the reaction (EtCp)* → cyclo[C(CHCH3)CHCHCHCH]* + H* on Mo(110) by rev-vdW-DF2 (remark: this method missed its lab check) → barrier height from the adsorbed reactant to the transition state 0.12 eV
gas-phase dissociative ionization e⁻ + Te(NMe2)(OH) → Te(NMe2)⁺ + OH + 2 e⁻ by CCSD(T)//ωB97X-D3(BJ) (remark: not checked against measurements) → Eth (thermochemical, 0 K) 10.14 eV
zb-Al₀.₇₅Sc₀.₂₅N supercell whose cation sublattice is 4.17% magnesium and whose anion sublattice is 4.17% oxygen, stress-free, Al₃₄Sc₁₂Mg₂N₄₆O₂ SQS supercell, one configuration by r²SCAN (remark: not checked against measurements) → relative energy with respect to the wurtzite phase 104.1 meV per formula unit
amorphous InGaZnO₄ (a-InGaZnO₄), Zn atom (neighbours O at 1.91, 1.91 and 2.06 Å; nearest metal Ga at 3.05 Å; 2.19 Å from the defect) at an O vacancy (charge +2; the missing O was bonded to 1 In and 3 Zn; nearest metals Zn at 2.2 Å, In at 2.2 Å, Zn at 2.4 Å, Zn at 2.5 Å and Zn at 3.3 Å) by r²SCAN (remark: such values missed their lab check; a learned potential made the glass) → ⁶⁷Zn quadrupole coupling C_Q (eQV_zz/h) 38.9 MHz, η (EFG) 0.78
clean monoclinic HfO₂(001), ordered monolayer of the amine C12H27N (R-NH2 → RNH2*, R = dodecyl), packing density 3.79 molecules/nm², 1 per supercell by rev-vdW-DF2 (remark: this kind of calculation missed its lab check) → film thickness from the topmost atom of the uncoated substrate to the topmost atom of the monolayer, ignoring hydrogen 11.1 Å
W((CH₃)₃CN)(N(CH₃)₂)* → W(N(CH₃)₂)* + (CH₃)₃CN* on the W(110) surface by optB88-vdW//rev-vdW-DF2 (remark: this method puts whole depositions too far uphill) → reaction energy at infinite separation of the adsorbed species 0.19 eV
fcc Cu, substitutional Cr by r²SCAN (remark: the same calculation in PBEsol missed its lab check) → principal value of the isotropic elastic dipole tensor, P (positive = expansive) 4.0 eV
amorphous Si3N4, reaction Si-N + NH3 → Si-NH2 + H-N of one molecule with one Si-N bond, mean over 3 typical bonds by r²SCAN+rVV10 (remark: this method missed its lab check on reaction energies; a learned potential made the glass; many such bonds gave no path; at some sites the attacked bond doesn't fully break) → reaction energy ΔE referenced to the isolated molecule and the bare glass, negative if favorable 1.83 eV
H-terminated Si(100)-(2×1) (one H per dimer atom), C atom (in C4H10AlO; bonded to 3 H and C; one of 2 alike) of the adsorbed product of the step Si-H* + AlMe2(OiPr) → Si-AlMe(OiPr)* + CH4, θ = 0.85 nm⁻² by r²SCAN ΔSCF on r²SCAN+rVV10 geometries (remark: not checked against measurements; the product may have lower forms) → shift in carbon 1s binding energy from that of carbon bonded to 3 H and one C in gaseous dimethylaluminium isopropoxide -0.99 eV, initial-state part of the C 1s shift (relative to C bonded to 3 H and C in gaseous AlMe2(OiPr)) 0.17 eV, final-state (screening) part of the C 1s shift (relative to C bonded to 3 H and C in gaseous AlMe2(OiPr)) -1.16 eV
polar orthorhombic (Pca21) ZrO₂ with In on 6.25% of the cation sites and compensating vacancies on 1.56% of the O sites, (001)-oriented film, ε = -2% (biaxial), one Zr₃₀In₂O₆₃ special quasirandom structure, monodomain, x1 along the long cell axis, x3 along P referenced to fluorite by GGA-PBEsol (remark: not checked against measurements) → 31 component of the piezoelectric stress tensor e -0.64 C/m², 32 component of the piezoelectric stress tensor e -1.61 C/m², 15 component of the piezoelectric stress tensor e 0.03 C/m², 24 component of the piezoelectric stress tensor e 0.86 C/m²
one copper atom on an unsupported InSe monolayer with one selenium vacancy on the upper side, at the highest point of the minimum-energy path through the sheet by r²SCAN+rVV10 → structural deformation energy of the sheet 1.00 eV
zinc-blende AlAs [F-43m], S on As's site, charge +1 by GGA-PBEsol → distance between S and its 4 nearest Al neighbours 2.47 Å, S–Al stretching force constant for the 4 nearest Al neighbors 2.2 eV/Å²
isolated neutral Ru–Os atom pair, lowest-lying state found, central collision (b = 0), energy in the centre-of-mass frame by scalar-relativistic MP2 (remark: not checked against measurements; lacks spin-orbit coupling, which matters here; far from CCSD(T), as second order isn't enough) → classical turning point at 1 eV 1.642 Å, classical turning point at 3 eV 1.605 Å, classical turning point at 10 eV 1.514 Å
Dy₂O₃ [Ia-3, No. 206], N at an interstitial site by DD-RSH-CAM (remark: a lower state may be missing; the guest may have taken a host atom's site; a further charge may be stable; this method missed its lab check) → lowest stable charge state q -3 e
SiCl3CH3 adsorbed on Si-terminated ZrSi2(021) (axes c < a < b) by rev-vdW-DF2 → ZPE change on adsorption 0.01 eV, total net Bader charge summed over the adsorbate atoms -0.06 e, Δφ on adsorption at 0.92 nm² per adsorbate -0.11 eV, highest unscaled harmonic adsorbate frequency ω_max 3039 cm-1
bare TiN(100) against amorphous SiO₂ terminated by 4.1 OH per nm², initial uptake of tricarbonyl(trimethylenemethane)ruthenium after the inhibitor HCOOH (100 Pa; a full layer wherever it stays), under 10 Pa of precursor by transition-state theory on optB88-vdW//r²SCAN+rVV10 (no better than guessing on published processes) (remark: r2SCAN+rVV10 missed its lab check on sticking probabilities; first steps on ideal surfaces, not a film's selectivity; one patch of a glass that a learned potential made; the limits are for a further step that takes 1 s or no time; the reference surface relaxed to a lower form; the slab has a lower form; this approach missed its lab check on selectivity; uptake on SiO2 is rough; uptake on TiN(100) is rough) → lower bound on log₁₀(r_TiN(100)/r_SiO₂) at 150 °C -6.5, lower bound on log₁₀(r_TiN(100)/r_SiO₂) at 250 °C -5.1, lower bound on log₁₀(r_TiN(100)/r_SiO₂) at 350 °C -4.2, upper estimate of the log10 relative uptake rate, TiN (100) versus SiO₂, at 150 °C 0.9, upper estimate of the log10 relative uptake rate, TiN (100) versus SiO₂, at 250 °C 0.9, upper estimate of the log10 relative uptake rate, TiN (100) versus SiO₂, at 350 °C 1.0
Mg/Zr co-substituted wurtzite GaN with cation-site fractions of 16.7% Mg and 16.7% Zr, stress-free, Ga₃₂Mg₈Zr₈N₄₈ SQS supercell, one configuration by HSE (remark: the same calculation in r2SCAN+rVV10 missed its lab check) → high-frequency relative permittivity ε∞ perpendicular to c 5.37, extraordinary component of the high-frequency dielectric tensor, E ∥ c 5.52
amorphous Al₂O₃ with 7.2 F/nm², reaction Al* + 3 F* + NH3(g) → Al vacancy + AlF3(NH3)(g) at a top Al atom (originally bonded to 2 O and 2 F), A = 1.11 nm² per surface cell by r²SCAN+rVV10 (remark: not checked against measurements; one patch of a glass that a learned potential made; the surface is metastable, as it has a lower form) → overall reaction energy per atom removed 1.45 eV
the gas-phase reaction GaH2(CF3) → GaH(CF3) + H by CCSD(T)//PBE0-D3(BJ) (remark: not checked against measurements) → ΔH_diss(298 K) of the bond 342.2 kJ/mol
Si₀.₇₅Ge₀.₂₅(001) 2×1 surface with spectator H adatoms away from the reaction site, its in-plane lattice fixed to that of Si (−1.0% strain), reaction Si2H6(g) → SiH3* + SiH3* (dissociative adsorption) at the two atoms of one dimer (bare Si and bare Si), lateral cell area of 2.36 nm² by ωB97M-V//r²SCAN+rVV10 with a CCSD(T) cluster correction (remark: r2SCAN+rVV10 missed its lab check on barriers; one random arrangement of the alloy) → activation energy from the adsorbed state 0.74 eV, energy of the transition state above the separated reactants 0.28 eV, ΔE‡_rev 3.03 eV, maximum uphill energy along the reaction pathway, from any state to any later one 0.74 eV
O vacancy near the amorphous Al₂O₃/amorphous InGaZnO₄ interface, distance to interface 2 = 0.7 Å, in a-InGaZnO₄, nearest neighbors 1 × Al, 1 × Ga, 1 × In by r²SCAN (remark: one site in one model; not converged with the cell's size; a lower structure may be missing; the same calculation in HSE06 missed its lab check) → effective correlation energy U for defect charge q = +1 -2.18 eV
L10 PtZn, after r2SCAN structural relaxation by r²SCAN with spin–orbit coupling + Boltzmann transport with a constant relaxation time (remark: the same calculation in r2SCAN missed its lab check on Hall coefficients for a constant mean free path) → ordinary RH (B ∥ a, B → 0, 295 K) -0.223 ×10⁻¹⁰ m³/C, initial slope dρ_H/dB of the ordinary Hall resistivity at 295 K for B ∥ c (negative if electron-like) 1.79 ×10⁻¹⁰ m³/C, direction-averaged initial slope dρ_H/dB of the ordinary Hall resistivity at 295 K (negative if electron-like) 0.448 ×10⁻¹⁰ m³/C
IrSi(011) (Si termination, axes b < a < c) with a NH₂ adlayer, lateral cell area: 1.57 nm² by rev-vdW-DF2 (remark: the surface itself rearranges; at best metastable in rev-vdW-DF2) → work function of the adsorbate-covered surface at 15.3 per nm² 2.58 eV, average Bader charge per adsorbate at a coverage of 15.3 nm⁻² -0.60 e
CH₃CH₂CH₂* → CH₃CH₂CH* + H* on the Si/Ti-terminated C54-TiSi₂(131) surface (lattice parameters a < b < c) by optB88-vdW//rev-vdW-DF2 (remark: not checked against measurements) → reaction energy at infinite separation of the adsorbed species -0.03 eV
gas-phase dissociation SiMe2(nPr)⁻ → SiMe2 + nPr⁻ by ωB97M-V//ωB97X-D3(BJ) (remark: not checked against measurements) → energy change on dissociation at 0 K 3.49 eV
bare TiN(100), O atom (bonded to H and C; donating an H bond to N) of intact adsorbed acetic acid, coverage 0.86 per nm² by r²SCAN on r²SCAN+rVV10 geometries → ground-state partial charge on O from Bader analysis -1.26 e
AlBr₂I adsorbed on the Al/Sc termination of Al₃Sc(111) by RPBE//rev-vdW-DF2 (remark: the same calculation in rev-vdW-DF2 missed its lab check on binding energies; some starts fell apart, so it may be short-lived) → adsorption Gibbs free energy ΔG_ads(T, p) at T = 200 °C and p = 10 Pa, harmonic approximation 0.11 eV, adsorption Gibbs free energy ΔG_ads(T, p) at T = 300 °C and p = 10 Pa, harmonic approximation 0.37 eV, adsorption Gibbs free energy ΔG_ads(T, p) at T = 400 °C and p = 10 Pa, harmonic approximation 0.63 eV
Ru(0001), with a quarter layer of O in hcp hollows (2×2), O atom (bonded to C, and to Ru of the surface) of intact adsorbed tBuCOOH, coverage 0.99 per nm² by RPBE ΔSCF on r²SCAN+rVV10 geometries (remark: not checked against measurements) → core-level O 1s binding-energy shift (relative to O bonded to C in gaseous tBuCOOH, after adding the adsorbate-free surface's work function) -0.74 eV
the gas-phase dissociative ionization e⁻ + RuHCl3 → RuCl3⁺ + H + 2 e⁻ by PBE0-D3(BJ)//ωB97X-D3(BJ) (remark: not checked against measurements; a ground state's spin is unsure) → Eth (thermochemical, 0 K) 11.70 eV
amorphous In₂O₃ (a-In₂O₃), O atom (bonded to 3 In; to 4 In without the defect; 3.21 Å from the defect) at an O vacancy (charge +2; the missing O was bonded to 4 In; nearest metals In at 2.2 Å, In at 2.5 Å, In at 2.9 Å, In at 3.0 Å and In at 3.6 Å) by r²SCAN (remark: not checked against measurements; a learned potential made the glass; without the cell's charged background, about 0.2 eV higher per unit of positive charge; with the core hole its sign may differ) → O 1s BE shift (initial state only) vs. mean O BE of the defect-free film 0.01 eV, ΔEB(O 1s, initial state) with respect to the same site in the defect-free cell -0.12 eV
interstitial H in amorphous In-Ga oxide (In:Ga = 1:1) by DD-PBE0 (remark: a learned potential made the glass; not checked against measurements) → σ_sites of the minimum single-hop proton hopping barrier to another O, q = +1 0.29 eV
the gas-phase dissociative ionization e⁻ + V(NEtMe)4 → V(NEtMe)3⁺ (rearranged) + NEtMe + 2 e⁻ by ωB97M-V//ωB97X-D3(BJ) (remark: not checked against measurements) → Eth (thermochemical, 0 K) 8.60 eV